First-principles data

With r²SCAN, we obtain for ScHfB4 [#71] a Sc 3d PDOS per atom integrated over occupied states of 1.9, a scandium 3d band centre (filled states only, Fermi level at zero) of -2.68 eV, a Hf 5d PDOS per atom integrated over occupied states of 2.9, a hafnium 5d band centre (filled states only, Fermi level at zero) of -3.31 eV, a B 2p PDOS per atom integrated over occupied states of 2.5 and a boron 2p band centre (filled states only, Fermi level at zero) of -4.04 eV. Calculations on SrHgCl6 [#2] with r2SCAN+rVV10 yield a Hg 5d PDOS per atom integrated over occupied states of 9.9, a barycentre of the filled part of the Hg 5d band referenced to the valence band edge Ev of -5.17 eV, a Cl 3p PDOS per atom integrated over occupied states of 5.4 and a barycentre of the filled part of the Cl 3p band referenced to the valence band edge Ev of -1.74 eV. With r²SCAN, we obtain for Y4Ga3Si [Pmm2] an Y 4d PDOS per atom integrated over occupied states of 2.0, an yttrium 4d band centre (filled states only, Fermi level at zero) of -1.71 eV, a Ga 4s PDOS per atom integrated over occupied states of 1.1, a gallium 4s band centre (filled states only, Fermi level at zero) of -6.30 eV, a Ga 4p PDOS per atom integrated over occupied states of 2.4 and a gallium 4p band centre (filled states only, Fermi level at zero) of -2.00 eV. With r²SCAN, we obtain for Y12Co5Al [#71] an Y 4d PDOS per atom integrated over occupied states of 2.1, an yttrium 4d band centre (filled states only, Fermi level at zero) of -1.43 eV, a Co 3d PDOS per atom integrated over occupied states of 7.9, a cobalt 3d band centre (filled states only, Fermi level at zero) of -1.91 eV, an Al 3p PDOS per atom integrated over occupied states of 2.7 and an aluminum 3p band centre (filled states only, Fermi level at zero) of -1.39 eV. Calculations on BaCrSn2F8 [#2] with r2SCAN+U+rVV10 yield a Sn 5p PDOS per atom integrated over occupied states of 0.9, a barycentre of the filled part of the Sn 5p band referenced to the valence band edge Ev of -4.76 eV, a F 2p PDOS per atom integrated over occupied states of 5.7 and a barycentre of the filled part of the F 2p band referenced to the valence band edge Ev of -5.02 eV. Calculations on In2HfF6 [C2/m] with r2SCAN+rVV10 yield a F 2p PDOS per atom integrated over occupied states of 5.5 and a barycentre of the filled part of the F 2p band referenced to the valence band edge Ev of -5.15 eV. Calculations on MnNi9In2 [#123] with r²SCAN yield a Mn 3d PDOS per atom integrated over occupied states of 5.7, a manganese 3d band centre (filled states only, Fermi level at zero) of -2.58 eV, a Ni 3d PDOS per atom integrated over occupied states of 8.9, a nickel 3d band centre (filled states only, Fermi level at zero) of -1.89 eV, an In 5s PDOS per atom integrated over occupied states of 1.3 and an indium 5s band centre (filled states only, Fermi level at zero) of -6.76 eV. Calculations on La3IrSb [#62] with r2SCAN+rVV10 yield a La 5d PDOS per atom integrated over occupied states of 2.2, a lanthanum 5d band centre (filled states only, Fermi level at zero) of -2.26 eV, a La 4f PDOS per atom integrated over occupied states of 0.2, a lanthanum 4f band centre (filled states only, Fermi level at zero) of -2.16 eV, an Ir 5d PDOS per atom integrated over occupied states of 7.9 and an iridium 5d band centre (filled states only, Fermi level at zero) of -2.91 eV. With r²SCAN, we obtain for Pd3CuGe2 [#72] a Ge 4p PDOS per atom integrated over occupied states of 2.8 and a germanium 4p band centre (filled states only, Fermi level at zero) of -4.44 eV. With r²SCAN, we obtain for Ni6PdPt3 [#11] a Ni 3d PDOS per atom integrated over occupied states of 8.7, a nickel 3d band centre (filled states only, Fermi level at zero) of -2.17 eV, a Pd 4d PDOS per atom integrated over occupied states of 9.3, a palladium 4d band centre (filled states only, Fermi level at zero) of -3.29 eV, a Pt 5d PDOS per atom integrated over occupied states of 9.0 and a platinum 5d band centre (filled states only, Fermi level at zero) of -3.75 eV. Calculations on Bi2CuRuO6 [P21/c] with r2SCAN+U yield a Ru 4d PDOS per atom integrated over occupied states of 5.7, a barycentre of the filled part of the Ru 4d band referenced to the valence band edge Ev of -4.41 eV, an O 2p PDOS per atom integrated over occupied states of 4.9 and a barycentre of the filled part of the O 2p band referenced to the valence band edge Ev of -4.02 eV. Calculations on NiAlCrO4 [P4122] with r2SCAN+U yield a Ni 3d PDOS per atom integrated over occupied states of 8.2, a barycentre of the filled part of the Ni 3d band referenced to the valence band edge Ev of -2.62 eV, an Al 3p PDOS per atom integrated over occupied states of 0.7, a barycentre of the filled part of the Al 3p band referenced to the valence band edge Ev of -4.58 eV, a Cr 3d PDOS per atom integrated over occupied states of 4.1 and a barycentre of the filled part of the Cr 3d band referenced to the valence band edge Ev of -2.14 eV. Calculations on Pb2ZnO2Br2 [C2/m] with r2SCAN+rVV10 yield a Pb 6s PDOS per atom integrated over occupied states of 1.8, a barycentre of the filled part of the Pb 6s band referenced to the valence band edge Ev of -6.05 eV, a Pb 6p PDOS per atom integrated over occupied states of 1.1, a barycentre of the filled part of the Pb 6p band referenced to the valence band edge Ev of -2.93 eV, a Zn 3d PDOS per atom integrated over occupied states of 9.9 and a barycentre of the filled part of the Zn 3d band referenced to the valence band edge Ev of -5.76 eV. With r2SCAN+rVV10, we obtain for RbTl4I5 [#71] a Rb 4p PDOS per atom integrated over occupied states of 6.0, a barycentre of the filled part of the Rb 4p band referenced to the valence band edge Ev of -10.28 eV, a Tl 6s PDOS per atom integrated over occupied states of 2.0, a barycentre of the filled part of the Tl 6s band referenced to the valence band edge Ev of -4.11 eV, a Tl 6p PDOS per atom integrated over occupied states of 0.9 and an I 5p PDOS per atom integrated over occupied states of 5.3. Calculations on Rb2MoO3(SeO3) [#62] with r²SCAN yield a Rb 4p PDOS per atom integrated over occupied states of 6.0, a barycentre of the filled part of the Rb 4p band referenced to the valence band edge Ev of -8.49 eV, a Mo 4d PDOS per atom integrated over occupied states of 3.4, a barycentre of the filled part of the Mo 4d band referenced to the valence band edge Ev of -3.69 eV, a Se 4p PDOS per atom integrated over occupied states of 2.2 and a barycentre of the filled part of the Se 4p band referenced to the valence band edge Ev of -4.29 eV. With r2SCAN+rVV10, we obtain for La2YZrAs4 [#10] an As 4s PDOS per atom integrated over occupied states of 1.5, an arsenic 4s band centre (filled states only, Fermi level at zero) of -10.73 eV, an As 4p PDOS per atom integrated over occupied states of 3.8 and an arsenic 4p band centre (filled states only, Fermi level at zero) of -2.76 eV.